SrAu5Zn [I-4m2, no. 119], (100) facet, 7.1 Å film by PBEsol (remark: doubtful) -> density of states within about 0.2 eV of the Fermi energy 0.253 states/eV per atom
CaPtSi [P21/c, no. 14], (010) facet, 11.5 Å film by PBEsol -> density of states within about 0.2 eV of the Fermi energy 0.392 states/eV per atom
CoSeBr [Pmmn], sheet, 1 layer by TASK -> density of states within about 0.2 eV of the Fermi energy 0.225 states/eV per atom, maximum site-projected spin moment 0.190 μ_B
MoSi3C4 [Cm, no. 8], (010) facet, 7.7 Å film by PBEsol -> density of states within about 0.2 eV of the Fermi energy 0.338 states/eV per atom
TiPt2Al4 [R-3m, no. 166], (10-11) facet, 10.9 Å film by r2SCAN -> density of states within about 0.2 eV of the Fermi energy 0.424 states/eV per atom, spin polarization ratio near the Fermi energy 17.54 %, maximum site-projected spin moment 0.877 μ_B
Pd2Ni [C2/m, no. 12], (100) facet, 9.8 Å film by TASK -> density of states within about 0.2 eV of the Fermi energy 1.236 states/eV per atom, spin polarization ratio near the Fermi energy -81.32 %, maximum site-projected spin moment 1.058 μ_B
Hf2PdH2 [I4/mmm, no. 139], (101) facet, 6.1 Å film by r2SCAN -> density of states within about 0.2 eV of the Fermi energy 0.612 states/eV per atom
Hf2Au3, (110) slab, about 7 Å thick, with Hg for the outermost Au by rev-vdW-DF2 -> density of states within about 0.2 eV of the Fermi energy 1.137 states/eV per atom
NbRh2Al3 [P4/mmm, no. 123], (110) facet, 8.3 Å film by rev-vdW-DF2 -> density of states within about 0.2 eV of the Fermi energy 0.647 states/eV per atom
LaRu2B2 [Fddd, no. 70], (010) facet, 4.5 Å film by HSE06 -> density of states within about 0.2 eV of the Fermi energy 0.449 states/eV per atom
BaSrPdAg [F-43m, no. 216], (110) facet, 10.8 Å film by MS1 (remark: doubtful) -> density of states within about 0.2 eV of the Fermi energy 0.680 states/eV per atom
Ti2Te [I4/mmm, no. 139], (001) facet, 13.1 Å film by r2SCAN+SOC -> density of states within about 0.2 eV of the Fermi energy 1.114 states/eV per atom